DFT results

* step N$_2$H$_4$* + O* → NH$_2$NH* + OH* on Ru(0001) with a preadsorbed O coverage of 11.8 nm⁻², simulation cell of 1.02 nm² in the surface plane: RPBE//rev-vdW-DF2 (remark: not checked against measurements) reaction energy (each species adsorbed separately) -0.10 eV